Simulation summary

With EAM (force field), we obtain for Co3NiCu (space group R3m) (+0.8% uniaxial strain along [0001]) a volume of 11.3 Å3/atom. Calculations on HfTiNb2Si4 (space group Pm) with r2SCAN meta-GGA yield a theoretical density of 7.000 g/cm^3, a mean distance to the closest neighbouring atom of 2.508 Å, an a of 5.079 Å, a cell parameter along the b axis of 3.715 Å, a c-axis length of 6.595 Å and an angle β between the conventional lattice vectors a and c of 90.47 deg. Calculations on Pb3GeSe4 (space group P4/mmm) with DFT (PBEsol) yield an E_form of -0.42 eV per atom. Calculations on CaF2-type NiSi2 (+1% uniaxial strain along [111]) with PET-OMAD-S (machine-learned potential) (remark: without LO-TO splitting) yield a highest phonon wavenumber at q = 0 (without LO–TO splitting) of 318 cm⁻¹. Calculations on InGa3Al2N6 (space group Cm) (+1.5% biaxial strain in the (001) plane) with SevenNet-0 (machine-learned potential) yield a volume of 12.3 Å3/atom. Calculations on CsBiF6 (space group R-3) (+3.6% shear strain between [1-100] and [0001]) with DFT (PBE) yield a calculated energy band gap of 2.92 eV. With RPBE, we obtain for an atomically thin sheet of HfTaS2Se2 an electron work function of 4.87 eV. With PET-OMAD-S (machine-learned potential), we obtain for ScBN2 (space group P3m1) (remark: doubtful: the cell is unstable against strain in DFT) an elastic constant C11 of -1148 GPa, an elastic constant C12 of 1424 GPa, an elastic constant C13 of 161.6 GPa, an elastic constant C33 of 346.7 GPa and an elastic constant C44 of -904.4 GPa. Calculations on Ba2OTe (space group R-3m) with DFT (PBE) yield an elastic constant C44 of 24.22 GPa, a G_Hill of 8.11 GPa, an E_Hill of 22.79 GPa and a Poisson's ratio from the Hill-averaged bulk and shear moduli of 0.405. With PBE0@PBE, we obtain for InGaAsCl (space group R3m) a calculated Eg (direct) of 2.494 eV. With DFT-LDA, we obtain for KScAg4O4 (space group I-4m2) (at 5 GPa) a calculated Eg (direct) of 1.066 eV. Calculations on Cs2SnBr3I3 (space group R3m) (+2% biaxial strain in the (11-20) plane) with DFT (PBEsol) yield a calculated Eg (direct) of 0.435 eV. In experiments on unstrained Cs2SnBr3I3 (cubic, Fm-3m), the band gap is 1.43 eV.